Simulation summary

- cubic perovskite cesium calcium chloride (Pm-3m): r²SCAN+rVV10 mass density 3.00 g/cm3, formation energy with respect to competing phases -19 meV atom⁻¹, cohesive energy per atom 4.06 eV/atom; vs observed: density = 2.9 g/cm³
- CaMg2F6 (P-31m): HSE06 calculated VBM–CBM gap 9.6 eV
- Cs2PdI5 (P4/mmm): HSE06 calculated minimum direct band gap 0.87 eV
- Rb3MnF6 (I41/a): r²SCAN+U calculated minimum direct band gap 1.52 eV